Calculated properties

A Br-on-Te substitution (site 3 of 4) in monoclinic W<sub>3</sub>MoSe<sub>4</sub>Te<sub>4</sub> (space group Pm) (12.5% Br) was studied in rev-vdW-DF2, where its N(E) within ~0.4 eV of E<sub>F</sub> equals 0.308 states/eV per atom.

A Ni-on-Co substitution (next to 8 Co and 4 Pt) in tetragonal Co<sub>5</sub>Pt<sub>2</sub>Pd (space group I4/mmm) (1 in 20) was studied in DFT-PBEsol, where its N(E) within ~0.4 eV of E<sub>F</sub> equals 1.163 states/eV per atom, its spin polarization near the Fermi level equals -60.10 %, its total magnetization of the cell equals 39.37 Bohr magnetons and its largest atomic spin magnetic moment equals 1.840 Bohr magnetons.